Task: estimate the GGA-PBEsol result for Se substituting for Te in BaAg3Te3 (space group R-3) (1 in 12).
Answer: near-Fermi-level density of states (DOS, window half-width ≈ 0.4 eV) 0.569 states/eV per atom

Task: estimate the r²SCAN+SOC result for a Pb-for-Nb substitution (PbNb) in alpha-NbPd3 (1/9 substitution).
Answer: near-Fermi-level density of states (DOS, window half-width ≈ 0.4 eV) 0.465 states/eV per atom

Q: What does r²SCAN+rVV10 give for neutral Ni on the Co site (NiCo) (next to 2 Co, 4 Fe, 4 Ni and 2 Pt) in Fe2Co2PtNi3 (space group No. 25) (cell size N_atoms = 32)?
A: The near-Fermi-level density of states (DOS, window half-width ≈ 0.4 eV) is 0.608 states/eV per atom, the spin polarization P close to the Fermi level is -56.70 %, the net spin magnetic moment per cell is 48.45 μ_B and the highest spin magnetic moment among all atomic sites is 3.268 μ_B.

Task: estimate the r²SCAN result for In3Ag5 (space group Amm2).
Answer: near-Fermi-level density of states (DOS, window half-width ≈ 0.4 eV) 0.253 states/eV per atom and ΔE_mix vs. P63/mmc Ag and P63/mmc In -43.90 meV per atom